{"compound": "isolated Ru adatom on Cu(111) with 25% In in the top layer", "method": "RPBE", "remark": "not checked against measurements; functionals disagree on its spin; the added element's arrangement is assumed", "adatom migration barrier for hopping in the most favourable direction [eV]": 0.593, "adatom–surface atom exchange barrier, E_ex [eV]": 0.732}